Computed values

VPtTe4 (#10) was studied in DFT (PBE), where its total magnetic moment per atom equals 0.28 μB per atom. Within DFT (PBEsol), cubic zinc(II) sulfide ((111) biaxial strain, ε∥ = +1%, ε⊥ = 0) is found to have a mean nearest-neighbor separation of 2.329 Å, a minimum first-shell distance around Zn of 2.329 Å and a longest Zn–X distance (X = first-shell neighbor) of 2.336 Å. Sn2OH2 (#12) was studied in PBE+D2, where its calculated electronic band gap equals 0.35 eV. Sn2S3Se (#164) was studied in PBE+D3(BJ) (remark: doubtful: it relaxed to a cell whose proportions differ from the given one's by over 8%), where its cell volume per atom equals 22.2 Å³/atom. Within MACE-MPA-0 (machine-learned potential), WC-type niobium mononitride (#187) ([0001] axis strained by +1%, remaining dimensions unchanged) is found to have a strain energy of 2.634 meV atom⁻¹ and a uniaxial normal stress (compression negative) of 7.614 GPa. A 2D slab of TaNbSe2S2I4 (uniaxially strained in-plane by +1.5%, normal to a shortest lattice vector) was studied in DFT (PBE), where its ionization energy equals 5.04 eV. La2FeTiO6 (#225) was studied in DFT (r2SCAN), where its E_form equals -3.14 eV atom⁻¹. Cd3HgTe4 (#6) (+3% uniaxial deformation along [010]) was studied in optB88-vdW, where its strain energy equals 2.798 meV atom⁻¹ and its uniaxial normal stress (compression negative) equals 0.801 GPa.